Computed values

wurtzite AlN alloyed with Sr and Hf at 12.5% and 12.5% of the cation sites, respectively, zero pressure, one Al36Sr6Hf6N48 SQS by r²SCAN+rVV10 (remark: not checked against measurements) -> lattice constant a 3.272 Å, lattice constant c 5.161 Å
Sr-doped polar orthorhombic (Pca2_1) Hf0.5Zr0.5O2 with Sr on 3.12% of cation sites, compensating vacancies on 1.56% and uncompensated vacancies on 1.56% of the O sites, zero pressure, one Zr16Hf15SrO62 SQS by r²SCAN (remark: not checked against measurements) -> lattice constant a 5.259 Å, lattice constant b 5.064 Å, lattice constant c 5.104 Å
cubic rocksalt (B1) AlN with indium and yttrium substituting 8.33% and 8.33% of the cations, respectively, zero pressure, one Al40In4Y4N48 SQS by GGA-PBEsol (remark: not checked against measurements) -> lattice constant a 4.199 Å
rock salt ZnO with Na on 8.33% of the cation sites and compensating vacancies on 4.17% of the O sites, stress-free, one quasi-random Zn44Na4O46 cell by GGA-PBEsol (remark: not checked against measurements) -> lattice constant a 4.287 Å
perovskite BaZrO3 with 1 Ga for Zr and 1 interstitial H in 8 formula units, lowest arrangement found, stress-free, space group P1, pseudocubic axes a ≤ b ≤ c by GGA-PBEsol (remark: not checked against measurements; its symmetry isn't settled) -> lattice constant a 4.145 Å, lattice constant b 4.173 Å, lattice constant c 4.174 Å, volume per formula unit 72.20 Å³, mean bond angle at the anions that join octahedra 172.7 degrees, largest deviation of a cell angle from 90° 0.6 degrees
(Bi, Sc) co-substituted perovskite SrTiO3 (2 Bi on Sr sites and 2 Sc on Ti sites per 8 formula units), Cc structure, single quasi-random supercell, no applied stress, pseudo-cubic axes a, b, c from shortest to longest by GGA-PBEsol (remark: not checked against measurements) -> lattice constant a 3.910 Å, lattice constant b 3.955 Å, lattice constant c 3.955 Å, volume per formula unit 61.17 Å³, mean bond angle at the anions that join octahedra 161.5 degrees, largest deviation of a cell angle from 90° 0.3 degrees
LiRh3 (space group Imm2) by r²SCAN -> lattice constant a 2.6543 Å, lattice constant b 8.5778 Å, lattice constant c 4.6497 Å
rutile TiO2 with 2 Ti replaced by La and 1 oxygen vacancy in a supercell of 8 formula units, lowest-energy config. found, fully strained (101) epi film on SnO2, SG P1, ideal rutile a, b, c axes by DFT-LDA (remark: not checked against measurements; the rutile cell is probably only metastable; the rutile cell is partly reconstructed; for one orientation of the dopants; the film keeps a shear from its dopants' order) -> lattice constant a 4.978 Å, lattice constant b 4.737 Å, lattice constant c 3.146 Å
HfO2 (orthorhombic, Pca21, polar) with 3.12% of the anions replaced by S, Hf32O62S2 supercell, zero stress by r²SCAN+rVV10 (remark: not checked against measurements) -> lattice constant a 5.262 Å, lattice constant b 5.054 Å, lattice constant c 5.057 Å
V/N co-substituted rutile TiO2 (1 Ti-site V and 1 O-site N per 16 f.u.), lowest-energy configuration in the search, zero-stress geometry, symmetry Cm, a ≤ b along the parent rutile axes by GGA-PBEsol (remark: not checked against measurements) -> lattice constant a 4.597 Å, lattice constant b 4.597 Å, lattice constant c 2.938 Å, volume per formula unit 31.04 Å³, largest deviation of a cell angle from 90° 0.3 degrees
polar orthorhombic (Pca21) Hf0.5Zr0.5O2 with Al on 6.25% of the cation sites and Ta on 6.25% of the cation sites, (001) film, 0% epitaxial strain, one Hf14Zr14Al2Ta2O64 SQS supercell by DFT-LDA (remark: not checked against measurements) -> lattice constant a 5.193 Å, lattice constant b 4.958 Å, lattice constant c 4.990 Å
wurtzite ZnO containing 25 at.% cadmium relative to total cations, (0001) film, -3% epitaxial strain, one Zn36Cd12O48 SQS supercell by r²SCAN (remark: not checked against measurements) -> lattice constant a 3.230 Å, lattice constant c 5.499 Å